First-principles data

crystal & symmetry & theory & result \\
\hline
Au2AgSb & Pmmm & HSE & calculated fundamental gap including spin–orbit effects 0.00 eV \\
Al$_{3}$GaNiY & Cmcm & r²SCAN & C44 46.4 GPa; C55 83.7 GPa; C66 67.0 GPa \\